Simulation summary

Q: What does DFT-r2SCAN give for hexagonal hafnium diboride (+2.25% equibiaxial strain in (10-10))?
A: The lowest optical-branch frequency at the BZ center (negative for an imaginary mode) is 407.5 cm-1.

Task: estimate the DFT-PBEsol result for InGa₄As₃Sb₂ in #160.
Answer: lowest optical-branch frequency at the BZ center (negative for an imaginary mode) 33.97 cm-1

Q: What does HISS give for Cu2AlBS4 in I-4 (+0.8% biaxial strain in the (001) plane)?
A: The lowest optical-branch frequency at the BZ center (negative for an imaginary mode) is 88.55 cm-1.

Task: estimate the MACE-MPA-0 (machine-learned potential) result for rock-salt yttrium nitride in #225 (applied [001]–[110] shear of +3.6%).
Answer: lowest optical-branch frequency at the BZ center (negative for an imaginary mode) 193.4 cm-1